Computed values

r²SCAN run on Cu2AuAsS4 (#121) finished: nearest neighbours (As–S) = 2.25 Å, nearest neighbours (Cu–S) = 2.29 Å, nearest neighbours (Au–S) = 2.49 Å
r²SCAN run on Tl3TbAs2O6 (#164) finished: nearest neighbours (As–O) = 1.77 Å, nearest neighbours (Tb–O) = 2.27 Å, nearest neighbours (Tl–O) = 2.98 Å
r²SCAN run on InPS4 (#82) finished: nearest neighbours (P–S) = 2.05 Å, nearest neighbours (In–S) = 2.50 Å
r²SCAN run on Ti-Rh-Au compound Ti3Rh2Au3 (#189) finished: nearest neighbours (Ti–Rh) = 2.60 Å, nearest neighbours (Rh–Au) = 2.79 Å
r2SCAN+U run on MgCo5(P2O7)4 (#2) finished: nearest neighbours (P–O) = 1.48 Å, nearest neighbours (Co–O) = 1.82 Å, nearest neighbours (Mg–O) = 1.98 Å
r²SCAN run on Cr-Rh-Pd compound CrRh5Pd2 (#139) finished: nearest neighbours (Cr–Rh) = 2.64 Å, nearest neighbours (Rh–Rh) = 2.64 Å, nearest neighbours (Pd–Pd) = 2.69 Å
r²SCAN run on Mn-Ni compound MnNi5 (#189) finished: nearest neighbours (Ni–Ni) = 2.46 Å, nearest neighbours (Mn–Ni) = 2.51 Å
r²SCAN run on VFePd2 (P4/mmm) finished: nearest neighbours (Fe–Pd) = 2.70 Å, nearest neighbours (V–Pd) = 2.70 Å
r2SCAN+rVV10 run on CuZn2F8 (copper zinc fluoride) (#2) finished: nearest neighbours (Cu–F) = 1.75 Å, nearest neighbours (Zn–F) = 1.95 Å
r²SCAN run on Sc-Pd-Au compound Sc2Pd8Au (#12) finished: nearest neighbours (Sc–Pd) = 2.64 Å, nearest neighbours (Pd–Au) = 2.74 Å
r²SCAN run on Ba-Au compound BaAu4 (#12) finished: nearest neighbours (Au–Au) = 2.70 Å, nearest neighbours (Ba–Au) = 3.48 Å
r²SCAN run on BaPd6In12 (R-3m) finished: nearest neighbours (Pd–In) = 2.71 Å, nearest neighbours (Ba–In) = 3.66 Å
r2SCAN+rVV10 run on Rb2RhI2Br4 (Fmmm) finished: nearest neighbours (Rh–Br) = 2.48 Å, nearest neighbours (Rh–I) = 2.65 Å, nearest neighbours (Rb–Br) = 3.60 Å
r²SCAN run on Sr2Rh3PtSb4 (strontium rhodium platinum antimonide) (#115) finished: nearest neighbours (Rh–Sb) = 2.62 Å, nearest neighbours (Pt–Sb) = 2.68 Å, nearest neighbours (Sr–Rh) = 3.47 Å
r2SCAN+rVV10 run on Bi (Im-3m) finished: nearest neighbours (Bi–Bi) = 3.41 Å
r²SCAN run on ordered Sc7Hf0.5Ti0.5 (#38) finished: nearest neighbours (Sc–Ti) = 3.13 Å, nearest neighbours (Sc–Hf) = 3.14 Å, nearest neighbours (Sc–Sc) = 3.15 Å
r²SCAN run on RhIrPt2 (R3m) finished: nearest neighbours (Rh–Ir) = 2.64 Å, nearest neighbours (Pt–Pt) = 2.74 Å
r2SCAN+U run on AcCrUO6 (actinium chromium uranium oxide) (#163) finished: nearest neighbours (Cr–O) = 2.00 Å, nearest neighbours (U–O) = 2.08 Å, nearest neighbours (Ac–O) = 2.54 Å
r²SCAN run on Zr2CoPt (Pmc21) finished: nearest neighbours (Zr–Co) = 2.55 Å, nearest neighbours (Zr–Pt) = 2.76 Å
r²SCAN run on Li-Au compound Li15Au4 (#220) finished: nearest neighbours (Li–Au) = 2.66 Å, nearest neighbours (Li–Li) = 2.73 Å
r²SCAN run on La-Y-Ru compound LaY2Ru2 (#127) finished: nearest neighbours (Y–Ru) = 2.89 Å, nearest neighbours (La–Ru) = 3.04 Å
r²SCAN run on Hf-Ti-Nb compound HfTi6Nb (#38) finished: nearest neighbours (Ti–Nb) = 2.78 Å, nearest neighbours (Ti–Ti) = 2.78 Å, nearest neighbours (Hf–Ti) = 2.85 Å
r²SCAN run on Sr2Cu5Ge3 (strontium copper germanide) (#72) finished: nearest neighbours (Cu–Ge) = 2.45 Å, nearest neighbours (Sr–Cu) = 3.14 Å
r2SCAN+rVV10 run on BaPa2Se5 (barium protactinium selenide) (#140) finished: nearest neighbours (Pa–Se) = 2.85 Å, nearest neighbours (Ba–Se) = 3.41 Å